DFT results

* perovskite LaLuO3, (110) film at +2% biaxial strain, space group Pnma: r2SCAN+rVV10 (remark: not checked against measurements) Lu effective coordination number 6, max. Lu displacement from ideal site 0.00 Å, max. O displacement from ideal site 0.72 Å
* ferroelectric Pca2_1 ZrO₂(001) film sandwiched between Ta(110) electrodes under short-circuit conditions, 8 cation planes thick, bcc Ta strained to fit the film, abrupt single-domain model, polarization counted from cubic fluorite: r2SCAN+rVV10 (remark: this method missed its lab check; includes any change in the interface's bonding) switching-induced shift of the electron injection barrier (P away from minus toward the electrode) -0.47 eV, effective electrode screening length (λ_eff) -0.035 Å
* NZr [Fm3̄m], migration of the bromine interstitial, at rest Br takes a site of N and pushes that atom out: r2SCAN+rVV10 on rescaled r2SCAN geometries (remark: not checked against measurements; the small cell strains the interstitial, raising its energy; the small cell strains the saddle, raising its energy) activation barrier for 3D migration neglecting zero-point vibrational energy 2.87 eV, ZPE-corrected 3D migration barrier (ZPE from r2SCAN) 2.87 eV
* outward diffusion of O at the Ru(10-11) surface, the most weakly bound atom of an adsorbed layer of 4.5 O atoms/nm² (3 per cell), with the others left on the surface, from its most stable site 2.15 to 4.3 Å deep to that up to 2.15 Å deep: rev-vdW-DF2 (remark: not checked against measurements) overall activation barrier Ea (not ZPE-corrected) 1.47 eV, ΔZPE‡ -0.04 eV, pre-exponential factor at 300 °C 9.5e+12 s⁻¹
* amorphous multicomponent oxide with In, Ga and Zn cations in a mole ratio of 10:1:1, In atom (bonded to 6 O; to 5 O without the defect; 2.63 Å from the defect) at interstitial H (charge -1; as a hydroxyl; nearest metals In at 2.5 Å, In at 2.6 Å, In at 2.7 Å, In at 2.7 Å and In at 3.0 Å): DFT-r2SCAN (remark: such values missed their lab check, which had only other elements; a learned potential made the glass; it may ionize in a larger cell; metals trap two of the electrons, and in HSE06 such forms are almost never as stable as charge +1; includes a lasting rearrangement of the glass) QCC C_Q for In-115 -128 MHz, asymmetry ηQ of the quadrupole coupling tensor 0.82
* monoclinic O₂Zr, platinum at the zirconium position, net spin 0 μB at charge -2 and 1 μB at charge -3: DD-r2SCAN + one-dimensional multiphonon theory with HSE06 coupling (remark: one charge is never the lowest (negative U); from an extrapolated curve; other routes probably dominate; such values missed their lab check badly, and real capture can be far faster) electron capture cross section by direct multiphonon emission at 300 K for the defect in charge state -2 1.4e-21 cm²
* BH₂ adsorbate on Ir(211) precovered with acetylacetonate (acac) at an areal density of 1.6 nm⁻², 1.82 nm² cell, acac: acetylacetonate: optB88-vdW//rev-vdW-DF2 (remark: the same calculation in rev-vdW-DF2 missed its lab check on clean surfaces; the layer rearranges into a lower form than its reference; an adsorbed state may be short-lived; the search may have missed a lower arrangement of the layer) formation energy with BH₃(g) and H₂(g) as reference states -2.15 eV
* amorphous Ga-Zn oxide (Ga:Zn = 1:5), Ga atom (with a share of the trapped electrons; neighbours O at 1.88, 1.90 and 1.91 Å; nearest metal Ga at 2.55 Å; 1.47 Å from the defect) at an O vacancy (charge 0; the missing O was bonded to 2 Ga and 1 Zn; nearest metals Ga at 1.5 Å, Ga at 1.5 Å, Zn at 2.1 Å, Zn at 3.0 Å and Zn at 3.4 Å): r2SCAN ΔSCF (remark: not checked against measurements; a learned potential made the glass) Ga 2p XPS binding energy shift vs. the mean over Ga atoms in the defect-free film 0.02 eV
* reconstructed amorphous SiO₂ with free OH after addition of HF at 5.5 per nm², recoil ejection of SiF2 from the surface, kick along the outward normal to the group SiF2 as a whole, which has 2 Si-O bonds to the surface and whose Si lies 2.10 Å below the highest atom, 1.45 nm² cell at 0 K: DFT-r2SCAN (remark: a learned potential made the glass) pre-kick mean Si-O bond length to the surface 1.60 Å, mean Si-F bond length within the group before the kick 1.58 Å, pre-recoil total Bader charge of the fragment 1.59 e, pre-recoil Bader charge QB of the Si that receives the kick 3.26 e, pre-recoil average Bader net charge of the oxygen atoms bonded to it -1.61 e
* TiO₂(110) (rutile, clean surface), C atom (in C2H5Zn; bonded to 2 H, C and Zn) of the adsorbed product of the step ZnEt2 → ZnEt* + Et*, coverage 0.87 per nm²: r2SCAN ΔSCF on r2SCAN+rVV10 geometries (remark: its lab check passed, but had no case like this; the product may have lower forms) C 1s binding energy (referenced to the vacuum level of the adsorbate-free surface, calibrated to one measured line) 289.43 eV
* lone aluminum adatom at an A step on Al(111) whose edge has magnesium in every second site: r2SCAN+rVV10 (remark: the adatom is metastable, as it's lower once it enters or rearranges the surface; the added element's arrangement is assumed) nearest-neighbour distance to Al at the foot of the step 2.67 Å, absolute Hirshfeld spin moment at the foot of the step 0.00 μB
* Hf–O bond rupture upon HF₂⁻ attack on the Hf-silicate model compound HfF₃-OSi(OH)₃ in aqueous media, 3 further explicit waters, etchant at 1 mol/L, a path on which the metal first binds the new group: B3LYP-D4/C-PCM (remark: this method missed its lab check; the metal has fewer neighbors than in many solids, so may react far more easily than its film; the metal may hold too few waters; ωB97M-V's barriers on metals are below measured ones; forms with a further bridge, which can be much lower, were left out) ΔG at 25 °C from the lower to the upper of the two points defining the ωB97M-V barrier 43.9 kJ/mol